Calculations on a Pd monomer on Os(0001) with r2SCAN+rVV10 yield a d_min(adatom–Os) at the saddle point of the lowest-energy hopping path of 2.53 Å, a transition-state height above the clean surface's topmost atom, for the lowest-barrier hop of 2.10 Å, an atoms-in-molecules (AIM) charge at the saddle point of the minimum-barrier hop of -0.08 e and a magnitude of the Hirshfeld atomic spin population N↑ − N↓ of the adatom at the easiest hop's saddle point of 0.00 μ_B.